GGA-PBE predicts that B₃O₄Cl (I4₁) has a computed direct gap Eg^dir of 6.01 eV.
r²SCAN predicts that LaMnSiN₃ (C2/m) has an average volume per atom of 14.5 Å³/atom.
r²SCAN+rVV10 predicts that Na₂ZnSnSe₄ (I4̄) has a net spin moment of 0.00 μ_B/atom.
r²SCAN predicts that MoBi₂ (I4/mcm) has a shear elastic modulus of 30 GPa and a modulus of elasticity of 81 GPa.